DFT results

r2SCAN+rVV10 gives H<sub>2</sub>O<sub>2</sub> precursor or reactant on an unpassivated β-Ga<sub>2</sub>O<sub>3</sub>(010) surface (molecularly adsorbed at 0.73 per nm²) (remark: the surface is metastable, as it has a lower form; at best metastable, as a reacted form is lower in r2SCAN+rVV10) a shortest O_ads–Ga_surf bond distance of 2.07 Å, a shortest O-H···O hydrogen bond length, from the adsorbate's H to the acceptor of 1.64 Å, a largest change in O-H bond length on adsorption of 0.062 Å and a largest change in O-O bond length on adsorption of 0.023 Å.
r2SCAN+rVV10 gives H<sub>2</sub>O/GaAs(110), clean surface (molecularly adsorbed at 0.74 per nm²) a shortest O_ads–Ga_surf bond distance of 2.13 Å and a largest change in O-H bond length on adsorption of 0.018 Å.
r2SCAN+rVV10 predicts that O adatom on a bare In<sub>0.5</sub>Ga<sub>0.5</sub>As(110) slab (coverage of 0.69 nm⁻²) (remark: the alloy is an ordered stand-in; a bond of the surface opens) has a shortest O_ads–Ga_surf bond distance of 1.80 Å and a shortest O_ads–As_surf bond distance of 1.80 Å.
r2SCAN+rVV10 gives HCOOH adsorbed on amorphous InGaZnO4 with 6.9 OH per nm² (coverage 0.86 per nm², intact) (remark: one small patch, and a learned potential made the glass; the surface is metastable, as it has a lower form) a shortest O_ads–Ga_surf bond distance of 2.19 Å, a shortest O-H···O hydrogen bond length, from the adsorbate's H to the acceptor of 1.30 Å, a largest change in O-H bond length on adsorption of 0.153 Å, a largest change in C-O bond length on adsorption of -0.059 Å and a largest change in C-H bond length on adsorption of 0.001 Å.